orthorhombic AgCuIn in Imma, orthorhombic was studied in PBE, where its electronic density of states near the Fermi level (within about 0.2 eV) equals 0.288 states/eV per atom.

Within LAK, cubic CsMoF3 in Pm-3m, cubic is found to have an electronic density of states near the Fermi level (within about 0.2 eV) of 1.081 states/eV per atom.

rhombohedral AgPd3Zn4 in R-3m, rhombohedral was studied in PBEsol, where its electronic density of states near the Fermi level (within about 0.2 eV) equals 0.372 states/eV per atom.

rhombohedral Sn2Si3CGe4 in R3m, rhombohedral (+3% biaxial strain in the (0001) plane, other dimensions held) was studied in PBE, where its electronic density of states near the Fermi level (within about 0.2 eV) equals 0.089 states/eV per atom, its total energy per atom referenced to zero strain equals 19.75 meV/atom and its mean in-plane stress (negative in compression) equals 4.478 GPa.

rhombohedral AlCu in R-3m, rhombohedral was studied in PBE, where its electronic density of states near the Fermi level (within about 0.2 eV) equals 0.328 states/eV per atom and its average band velocity magnitude at EF equals 9.525 10⁵ m/s.

Within r2SCAN+rVV10, trigonal GaBNAs in P3m1, trigonal is found to have an electronic density of states near the Fermi level (within about 0.2 eV) of 0.206 states/eV per atom and an average band velocity magnitude at EF of 10.41 10⁵ m/s.

Within r²SCAN, TiNbN2 in P-6m2 is found to have an electronic density of states near the Fermi level (within about 0.2 eV) of 0.161 states/eV per atom, an average band velocity magnitude at EF of 2.340 10⁵ m/s, a DOS spin polarization near EF of -51.96 % and a maximum spin magnetic moment on a single atom of 0.528 Bohr magnetons.

Within r2SCAN+SOC, cubic Li2AuSn in F-43m, cubic (at 5 GPa) is found to have an electronic density of states near the Fermi level (within about 0.2 eV) of 0.230 states/eV per atom and an average band velocity magnitude at EF of 10.68 10⁵ m/s.